ZnHg3SeSTe2 in #156, 2 + 2 superlattice; r2SCAN; calculated density: 7.170 g/cc; avg. NN distance r_NN: 2.598 Å; unit-cell edge length a: 4.380 Å; lattice parameter c: 28.82 Å; average nearest-neighbor distance around S (CN = 4): 2.594 Å; average nearest-neighbor distance around Se (CN = 4): 2.663 Å
CdHgSe2 in #122; HSE06; calculated density: 6.672 g/cc; avg. NN distance r_NN: 2.667 Å; unit-cell edge length a: 6.160 Å; lattice parameter c: 12.36 Å; average nearest-neighbor distance around Hg (CN = 4): 2.677 Å
BaSrSe4Te2 in P21, 2 + 2 superlattice; HSE06; calculated density: 5.727 g/cc; avg. NN distance r_NN: 2.769 Å; unit-cell edge length a: 4.129 Å; b-axis lattice constant: 7.475 Å; lattice parameter c: 14.96 Å; angle between the a and c axes of the conventional cell: 90.01 °
RhMnAu2S4 in #13, 2 + 2 superlattice; PBEsol; calculated density: 8.143 g/cc; avg. NN distance r_NN: 2.297 Å; unit-cell edge length a: 6.907 Å; b-axis lattice constant: 6.888 Å; lattice parameter c: 5.888 Å; angle between the a and c axes of the conventional cell: 98.08 °
BaPtGaGe2 in I4mm; r2SCAN; calculated density: 8.364 g/cc; avg. NN distance r_NN: 2.717 Å; unit-cell edge length a: 4.582 Å; lattice parameter c: 10.35 Å; average nearest-neighbor distance around Ge (CN = 4): 2.644 Å
Po3As2 in #166; r2SCAN+D3(BJ); calculated density: 8.691 g/cc; avg. NN distance r_NN: 2.954 Å; unit-cell edge length a: 4.190 Å; lattice parameter c: 29.28 Å; average nearest-neighbor distance around As (CN = 6): 2.993 Å
rock-salt zirconium(IV) carbide in #225; r2SCAN; calculated density: 6.549 g/cc; avg. NN distance r_NN: 2.357 Å; unit-cell edge length a: 4.713 Å; average nearest-neighbor distance around C (CN = 6): 2.357 Å [observed: density 6.73 g/cm³ (cubic, 293 K), a = 4.67 Å (face-centred cubic)]
HgZnAg2Pd4 in #51, 2 + 2 superlattice; r2SCAN; calculated density: 11.82 g/cc; avg. NN distance r_NN: 2.674 Å; unit-cell edge length a: 4.281 Å; b-axis lattice constant: 6.937 Å; lattice parameter c: 8.586 Å; average nearest-neighbor distance around Zn (CN = 8): 2.645 Å
CrMnTi4 in #65, 1 + 1 superlattice; r2SCAN; calculated density: 5.565 g/cc; avg. NN distance r_NN: 2.551 Å; unit-cell edge length a: 4.272 Å; b-axis lattice constant: 9.567 Å; lattice parameter c: 4.357 Å; average nearest-neighbor distance around Cr (CN = 8): 2.569 Å
Sc2C3N6 in #12; r2SCAN; calculated density: 2.885 g/cc; avg. NN distance r_NN: 1.398 Å; unit-cell edge length a: 13.64 Å; b-axis lattice constant: 3.512 Å; lattice parameter c: 5.072 Å; angle between the a and c axes of the conventional cell: 95.80 °
SnPbCdZnK2Rb2 in #8, 1 + 1 superlattice; HSE06; calculated density: 3.889 g/cc; avg. NN distance r_NN: 3.257 Å; unit-cell edge length a: 8.606 Å; b-axis lattice constant: 11.29 Å; lattice parameter c: 6.617 Å; angle between the a and c axes of the conventional cell: 91.01 °
In2CaSrBaSb4 in #11, 2 + 2 superlattice; r2SCAN; calculated density: 5.407 g/cc; avg. NN distance r_NN: 3.043 Å; unit-cell edge length a: 7.968 Å; b-axis lattice constant: 4.720 Å; lattice parameter c: 16.22 Å; angle between the a and c axes of the conventional cell: 98.61 °